## lone Zr adatom at a square-microfaceted A step on Ag(111)
r2SCAN+rVV10 results
remark: this method missed its lab check on metal adatoms; functionals disagree on its spin; one such structure, met by chance
adsorption energy from the free atom, once it has entered or rearranged the surface: -4.605 eV

## single Ti atom adsorbed at a close-packed step of Pt(100)
r2SCAN+rVV10 results
remark: this method missed its lab check on metal adatoms; the program warned about an electronic state; one such structure, met by chance
adsorption energy from the free atom, once it has entered or rearranged the surface: -8.061 eV

## a single Nb adatom at an A step (with a square microfacet) of Pd(111)
PBEsol results
remark: the same calculation in r2SCAN+rVV10 missed its lab check on metal adatoms; one such structure, met by chance
adsorption energy from the free atom, once it has entered or rearranged the surface: -9.314 eV